r2SCAN meta-GGA run on Nb₂SnC in C2/m finished: absorptive part of the interband relative permittivity at 0.5 eV = 60, absorptive part of the interband relative permittivity at 0.75 eV = 39, absorptive part of the interband relative permittivity at 1 eV = 36, absorptive part of the interband relative permittivity at 1.25 eV = 28, absorptive part of the interband relative permittivity at 1.5 eV = 19, absorptive part of the interband relative permittivity at 2 eV = 15
r2SCAN meta-GGA run on CaRhAlSi2 in I-4m2 finished: absorptive part of the interband relative permittivity at 0.5 eV = 20, absorptive part of the interband relative permittivity at 0.75 eV = 23, absorptive part of the interband relative permittivity at 1 eV = 25, absorptive part of the interband relative permittivity at 1.25 eV = 22, absorptive part of the interband relative permittivity at 1.5 eV = 17, absorptive part of the interband relative permittivity at 2 eV = 21
r2SCAN meta-GGA run on Ta₅Ni₄As₄ in I4/m finished: absorptive part of the interband relative permittivity at 3 eV = 16, absorptive part of the interband relative permittivity at 5 eV = 11
r2SCAN meta-GGA run on Ag₂Au₂Ge in C2/m finished: absorptive part of the interband relative permittivity at 3 eV = 9.6, absorptive part of the interband relative permittivity at 5 eV = 5.2
r2SCAN meta-GGA run on TiW3B4 in Pmm2 finished: absorptive part of the interband relative permittivity at 0.5 eV = 66, absorptive part of the interband relative permittivity at 0.75 eV = 44, absorptive part of the interband relative permittivity at 1 eV = 42, absorptive part of the interband relative permittivity at 1.25 eV = 31, absorptive part of the interband relative permittivity at 1.5 eV = 28, absorptive part of the interband relative permittivity at 2 eV = 18
r2SCAN meta-GGA run on Rh2IrO6 in Pnnm finished: absorptive part of the interband relative permittivity at 3 eV = 6.4, absorptive part of the interband relative permittivity at 5 eV = 7.1
r2SCAN meta-GGA run on YNiZn in Pnma finished: absorptive part of the interband relative permittivity at 3 eV = 11, absorptive part of the interband relative permittivity at 5 eV = 4.5
r2SCAN+rVV10 run on BaAg2BiSb in P4/nmm finished: absorptive part of the interband relative permittivity at 0.5 eV = 19, absorptive part of the interband relative permittivity at 0.75 eV = 22, absorptive part of the interband relative permittivity at 1 eV = 11, absorptive part of the interband relative permittivity at 1.25 eV = 7.0, absorptive part of the interband relative permittivity at 1.5 eV = 5.5, absorptive part of the interband relative permittivity at 2 eV = 12
r2SCAN meta-GGA run on Ca2Au3GaAl4 in P-4m2 finished: absorptive part of the interband relative permittivity at 3 eV = 8.6, absorptive part of the interband relative permittivity at 5 eV = 5.0
r2SCAN meta-GGA run on TaPd₉In₂ in P4/mmm finished: absorptive part of the interband relative permittivity at 0.5 eV = 29, absorptive part of the interband relative permittivity at 0.75 eV = 37, absorptive part of the interband relative permittivity at 1 eV = 28, absorptive part of the interband relative permittivity at 1.25 eV = 36, absorptive part of the interband relative permittivity at 1.5 eV = 46, absorptive part of the interband relative permittivity at 2 eV = 40
r2SCAN meta-GGA run on La₁₂Ni₆Au in Im3̄ finished: absorptive part of the interband relative permittivity at 3 eV = 12, absorptive part of the interband relative permittivity at 5 eV = 5.8
r2SCAN meta-GGA run on ZnCo₄S₈ in F4̄3m finished: absorptive part of the interband relative permittivity at 3 eV = 8.6, absorptive part of the interband relative permittivity at 5 eV = 5.2
r2SCAN meta-GGA run on Nb₁₀Si₆B in P3̄1m finished: absorptive part of the interband relative permittivity at 0.5 eV = 67, absorptive part of the interband relative permittivity at 0.75 eV = 58, absorptive part of the interband relative permittivity at 1 eV = 40, absorptive part of the interband relative permittivity at 1.25 eV = 34, absorptive part of the interband relative permittivity at 1.5 eV = 27, absorptive part of the interband relative permittivity at 2 eV = 24
r2SCAN meta-GGA run on NdRhGe in Pnma finished: absorptive part of the interband relative permittivity at 0.5 eV = 43, absorptive part of the interband relative permittivity at 0.75 eV = 41, absorptive part of the interband relative permittivity at 1 eV = 37, absorptive part of the interband relative permittivity at 1.25 eV = 23, absorptive part of the interband relative permittivity at 1.5 eV = 18, absorptive part of the interband relative permittivity at 2 eV = 17
r2SCAN meta-GGA run on Sr₂Pd₃AgSn₄ in P4̄m2 finished: absorptive part of the interband relative permittivity at 3 eV = 4.5, absorptive part of the interband relative permittivity at 5 eV = 6.1
r2SCAN meta-GGA run on LaNiRu in Imma finished: absorptive part of the interband relative permittivity at 0.5 eV = 79, absorptive part of the interband relative permittivity at 0.75 eV = 56, absorptive part of the interband relative permittivity at 1 eV = 48, absorptive part of the interband relative permittivity at 1.25 eV = 40, absorptive part of the interband relative permittivity at 1.5 eV = 35, absorptive part of the interband relative permittivity at 2 eV = 27
r2SCAN meta-GGA run on Sr₄Ag₂O in I4/mmm finished: absorptive part of the interband relative permittivity at 3 eV = 3.9, absorptive part of the interband relative permittivity at 5 eV = 2.0
r2SCAN+rVV10 run on ordered YTe₀.₂₅Se₀.₇₅ in P6₃/mmc finished: absorptive part of the interband relative permittivity at 0.5 eV = 100, absorptive part of the interband relative permittivity at 0.75 eV = 43, absorptive part of the interband relative permittivity at 1 eV = 23, absorptive part of the interband relative permittivity at 1.25 eV = 27, absorptive part of the interband relative permittivity at 1.5 eV = 16, absorptive part of the interband relative permittivity at 2 eV = 3.9
r2SCAN meta-GGA run on ordered Mg₃In₁.₅Al₀.₅ in P3̄m1 finished: absorptive part of the interband relative permittivity at 3 eV = 4.6, absorptive part of the interband relative permittivity at 5 eV = 0.94
r2SCAN meta-GGA run on BaLaIr₄Ge₄ in P4/mmm finished: absorptive part of the interband relative permittivity at 3 eV = 12, absorptive part of the interband relative permittivity at 5 eV = 8.8
r2SCAN meta-GGA run on LaRu₂Al₂B in P4/mmm finished: absorptive part of the interband relative permittivity at 3 eV = 12, absorptive part of the interband relative permittivity at 5 eV = 9.3
r2SCAN meta-GGA run on LaNiCuGa in R3m finished: absorptive part of the interband relative permittivity at 0.5 eV = 72, absorptive part of the interband relative permittivity at 0.75 eV = 41, absorptive part of the interband relative permittivity at 1 eV = 29, absorptive part of the interband relative permittivity at 1.25 eV = 23, absorptive part of the interband relative permittivity at 1.5 eV = 21, absorptive part of the interband relative permittivity at 2 eV = 14
r2SCAN meta-GGA run on AuGeSe in Pca2₁ finished: absorptive part of the interband relative permittivity at 3 eV = 15, absorptive part of the interband relative permittivity at 5 eV = 7.1
r2SCAN meta-GGA run on CsCl-type NpAs in Pm-3m finished: absorptive part of the interband relative permittivity at 3 eV = 12, absorptive part of the interband relative permittivity at 5 eV = 10